formula	theory	remark	result
amorphous Mg₀.₆La₀.₄O₁.₂/1L-MoS₂ gate stack	dielectric-dependent PBE0	a learned potential made the glass; this method failed its lab check	calculated Eg,ins 5.393 eV
TaS₃(10-2)/LaTe(100)	r²SCAN+rVV10	-	work of separation W_sep 1.70 J/m^2; shortest nearest-neighbour distance across the interface 2.75 Å; interfacial contact potential 1.98 eV
Si(110) covered by NiSi, with interfacial Ga	r2SCAN meta-GGA	-	interface energy E_int 1.23 J/m^2
P213 FeSi(110) on Cmc21 Rb2S3(100)	r²SCAN+rVV10 with HSE06 band edges	-	valence band step from the substrate to the film 0.27 eV; conduction band step from the substrate to the film -0.67 eV
P-62m CaAgP(10-10) on Pnma SrZnO2(101)	r²SCAN+rVV10	-	work of separation W_sep 1.28 J/m^2; shortest nearest-neighbour distance across the interface 2.23 Å; interface dipole (ID) -0.02 eV
PbTe(110)/cubic LaAlO₃(110)	r²SCAN+rVV10	-	work of separation W_sep 0.61 J/m^2; shortest nearest-neighbour distance across the interface 2.31 Å; interface dipole (ID) 0.14 eV
ScAlO₃(001)/CuAlS₂(110) heterojunction	r²SCAN+rVV10 with HSE06 band edges	-	valence band step from the substrate to the film -2.14 eV; conduction band step from the substrate to the film 1.26 eV
amorphous Hf₂Y₂O₇/InGaAs₂ gate stack	r²SCAN with hybrid band edges	a learned potential made the glass; this method failed its lab check	electron barrier height 2.88 eV; hole barrier height 2.784 eV
TlBiS₂(10-11)/SnO₂(100) heterojunction	r²SCAN+rVV10 with HSE06 band edges	-	valence band step from the substrate to the film 2.96 eV
ZnO(000-1) covered by Ta₂AlC	r2SCAN meta-GGA	-	interface energy E_int -3.72 J/m^2
P21/c La2SiO5(100) on C2/c YNbO4(010)	r²SCAN+rVV10	-	work of separation W_sep 1.08 J/m^2; shortest nearest-neighbour distance across the interface 2.27 Å; interface dipole (ID) -1.70 eV
NbN(100)/1L-GaSe junction	r²SCAN+rVV10 with HSE06 band edges	this method failed a lab check: a barrier's change between two contacts, against spectra	n-type Schottky barrier 0.32 eV; p-type Schottky barrier 2.668 eV
O-terminated diamond(111) covered by Hf₃Si₂	r2SCAN meta-GGA	-	interface energy E_int -4.75 J/m^2
CoSi(111)/ScPt(111)	r²SCAN+rVV10	-	work of separation W_sep 3.35 J/m^2; shortest nearest-neighbour distance across the interface 2.39 Å; interfacial contact potential 0.78 eV
Cu(111)/YTaO₄(010)	r²SCAN+rVV10	this method failed a lab check: work of separation	work of separation W_sep 0.67 J/m^2
crystalline IrRe/amorphous ZrO₂ stack, with 7 interfacial O atoms per nm²	r²SCAN with HSE06 band edges	a learned potential made the glass; doubtful	p-type Schottky barrier 2.545 eV
SnSe₂(0001)/TlF₃(101) heterojunction	r²SCAN+rVV10 with HSE06 band edges	-	valence band step from the substrate to the film 3.03 eV; conduction band step from the substrate to the film 1.06 eV
Ti₂C(110)/RbI(110)	r²SCAN+rVV10	this method failed a lab check: work of separation	work of separation W_sep 0.70 J/m^2
Si(110) covered by FeSn	r²SCAN with HSE06 band edges	this method failed its lab check	n-type Schottky barrier 0.41 eV; p-type Schottky barrier 0.71 eV
SiTe₂(10-10)/tetragonal PbTiO₃(100)	r²SCAN+rVV10	-	shortest nearest-neighbour distance across the interface 2.87 Å; interface dipole (ID) -0.51 eV
Ga0.75Al0.25P/Ga0.375Al0.625P heterojunction (substrate: Ga0.75Al0.25P(001))	HSE06+SOC	-	conduction band step from the first layer to the second layer -0.238 eV; valence band step from the second layer to the first layer 0.217 eV; calculated Eg(first layer) 2.239 eV; calculated Eg(second layer) 2.218 eV
Si(001) covered by Er₃Si₅, with interfacial As	r²SCAN with HSE06 band edges	this method failed its lab check; 4f levels left out	n-type Schottky barrier 0.27 eV; p-type Schottky barrier 0.85 eV
6H-SiC(0001) covered by TaB	r2SCAN meta-GGA	-	interface energy E_int 2.50 J/m^2
amorphous Sr₀.₉Lu₀.₁O₁.₀₅/4H-SiC gate stack	r²SCAN with hybrid band edges	a learned potential made the glass; this method failed a lab check: barrier for electrons	electron barrier height -0.625 eV